DFT results

At the rev-vdW-DF2 level, Ag2CdTiS2Te2 (space group Fmm2) shows a heat of formation of -0.49 eV/atom.
According to PBEsol, Al₂GaAs₂Sb (space group I-4m2, tetragonal) has a heat of formation of -0.25 eV/atom.
At the HSE06+D3(BJ) level, AuPSeS (space group P1, triclinic) (remark: doubtful: it includes the strain energy of another functional's geometry) shows a heat of formation of -0.07 eV/atom.
At the MS1 level, SnCu₂MgSe₄ (space group I-4, tetragonal) shows a heat of formation of -0.51 eV/atom.
At the rev-vdW-DF2 level, ordered VSe₁.₂₅S₀.₇₅ (space group Cm, monoclinic) (remark: doubtful: it includes the strain energy of another functional's geometry) shows a heat of formation of -0.82 eV/atom.
At the r²SCAN level, GaSc₂YN₄ (space group Pm, monoclinic) shows a heat of formation of -1.52 eV/atom.
At the r²SCAN level, NaCaHgSb (space group F-43m) shows a heat of formation of -0.74 eV/atom.
According to r²SCAN+D3(BJ), PbZr₂GeS₆Se₂ (space group Cm, monoclinic) has a heat of formation of -1.05 eV/atom.